| Compound | Symmetry | Functional | Result |
|---|---|---|---|
| La6Ru2Ge | C2/c | DFT (r2SCAN) | average Bader volume of La 29.0 Å^3; average Bader volume of Ru 26.9 Å^3; average Bader volume of Ge 38.0 Å^3 |
| Sr2CaZn | I4/mmm | DFT (r2SCAN) | average Bader volume of Sr 35.7 Å^3; average Bader volume of Ca 35.1 Å^3; average Bader volume of Zn 48.1 Å^3 |
| Ag2Mn3Cl8 | R-3m | r2SCAN+U | average Bader volume of Ag 21.5 Å^3; average Bader volume of Mn 11.3 Å^3; average Bader volume of Cl 28.2 Å^3 |
| Cu4AuGa2 | Immm | DFT (r2SCAN) | average Bader volume of Cu 11.9 Å^3; average Bader volume of Au 20.6 Å^3; average Bader volume of Ga 13.8 Å^3 |
| SrCrSi4O10 | P4/ncc | r2SCAN+U | average Bader volume of Sr 17.0 Å^3; average Bader volume of Cr 15.8 Å^3; average Bader volume of Si 2.7 Å^3; average Bader volume of O 17.3 Å^3 |
| Pt7SnGe2 | I4/mmm | DFT (r2SCAN) | average Bader volume of Pt 18.4 Å^3; average Bader volume of Sn 13.7 Å^3; average Bader volume of Ge 10.8 Å^3 |
| LaAu3Zn2 | Cmcm | DFT (r2SCAN) | average Bader volume of La 23.2 Å^3; average Bader volume of Au 23.8 Å^3; average Bader volume of Zn 13.4 Å^3 |
| NiMo6Se8 | P1 | DFT (r2SCAN) | average Bader volume of Ni 12.7 Å^3; average Bader volume of Mo 14.0 Å^3; average Bader volume of Se 27.0 Å^3 |
| LuMgAu2 | Fm-3m | DFT (r2SCAN) | average Bader volume of Lu 14.0 Å^3; average Bader volume of Mg 6.2 Å^3; average Bader volume of Au 29.1 Å^3 |
| SmHP4O12 | P-1 | DFT (r2SCAN) | average Bader volume of Sm 15.4 Å^3; average Bader volume of H 1.4 Å^3; average Bader volume of P 2.8 Å^3; average Bader volume of O 16.5 Å^3 |
| KNa4CuO2S | P4/mmm | DFT (r2SCAN) | average Bader volume of K 18.1 Å^3; average Bader volume of Na 10.5 Å^3; average Bader volume of Cu 32.8 Å^3; average Bader volume of O 19.5 Å^3; average Bader volume of S 43.6 Å^3 |
| V2B | I4/mcm | DFT (r2SCAN) | average Bader volume of V 10.3 Å^3; average Bader volume of B 10.6 Å^3 |
| C7H3Cl2NO | P-1 | r2SCAN+rVV10 | average Bader volume of C 9.6 Å^3; average Bader volume of H 4.4 Å^3; average Bader volume of O 16.1 Å^3; average Bader volume of N 21.6 Å^3; average Bader volume of Cl 28.7 Å^3 |
| La4Al6O15 | C2/c | DFT (r2SCAN) | average Bader volume of La 19.1 Å^3; average Bader volume of Al 3.5 Å^3; average Bader volume of O 16.0 Å^3 |
| Ta2MoPd | P4/mmm | DFT (r2SCAN) | average Bader volume of Ta 15.1 Å^3; average Bader volume of Mo 17.1 Å^3; average Bader volume of Pd 19.0 Å^3 |
| Bi6MnTe10 | R-3m | r2SCAN+rVV10 | average Bader volume of Bi 27.1 Å^3; average Bader volume of Mn 14.9 Å^3; average Bader volume of Te 39.6 Å^3 |
| MnSn3Br6Cl2 | C2/m | r2SCAN+U+rVV10 | average Bader volume of Mn 12.5 Å^3; average Bader volume of Sn 23.2 Å^3; average Bader volume of Br 37.3 Å^3; average Bader volume of Cl 33.5 Å^3 |
| Sc6Zn2CO | Fm-3m | DFT (r2SCAN) | average Bader volume of Sc 12.4 Å^3; average Bader volume of Zn 34.6 Å^3; average Bader volume of C 16.7 Å^3; average Bader volume of O 12.4 Å^3 |
| YRhGa6 | P4/mmm | DFT (r2SCAN) | average Bader volume of Y 17.2 Å^3; average Bader volume of Rh 19.8 Å^3; average Bader volume of Ga 17.8 Å^3 |
| V2O3F | Cmcm | r2SCAN+U | average Bader volume of V 7.5 Å^3; average Bader volume of O 12.6 Å^3; average Bader volume of F 12.1 Å^3 |
| SrCeI4 | C2/c | r2SCAN+U | average Bader volume of Sr 21.1 Å^3; average Bader volume of Ce 24.4 Å^3; average Bader volume of I 47.8 Å^3 |
| Sc4Pd7Ga6 | Im-3m | DFT (r2SCAN) | average Bader volume of Sc 11.1 Å^3; average Bader volume of Pd 19.9 Å^3; average Bader volume of Ga 16.1 Å^3 |
| Na4Si2Te5 | P-1 | r2SCAN+rVV10 | average Bader volume of Na 10.5 Å^3; average Bader volume of Si 16.4 Å^3; average Bader volume of Te 50.8 Å^3 |
| Sr3ZnTc2O9 | P-3m1 | DFT (r2SCAN) | average Bader volume of Sr 16.0 Å^3; average Bader volume of Zn 7.9 Å^3; average Bader volume of Tc 9.3 Å^3; average Bader volume of O 12.3 Å^3 |